First-principles data

* tetragonal TaMnPt2 (space group P4/mmm, No. 123), neutral manganese vacancy defect, 32 atoms/cell: PBEsol N(E) within ~0.4 eV of E_F 0.509 states/eV per atom, near-E_F spin polarization -37.89 %, total magnetization of the cell 12.11 μB, max. atomic spin moment m_s 2.293 μB
* orthorhombic SnGe6 (space group Imm2, No. 44), substitutional arsenic impurity at the germanium site (site 2 of 7), 1 of 24 replaced: LDA N(E) within ~0.4 eV of E_F 0.159 states/eV per atom